Computed values

non-crystalline SiC hydrogenated to 42 at.% H (cell formula Si40C44H60), reaction Si-H + HBr → Si-Br + H2 of one molecule with one Si-H bond, at one 1.5 Å bond picked for a low transition state, with the attacked Si bonded to 1 H and 3 C, and the leaving H to 1 Si, with the molecule beside it, before it reacts by r2SCAN+rVV10 (remark: the glass is a bond-switching model) → distance from the attacked Si to the leaving H 1.53 Å, distance from the attacked Si to the molecule's Br 3.82 Å, distance from the molecule's Br to the transferred H 1.47 Å, distance from the leaving H to the transferred H 1.43 Å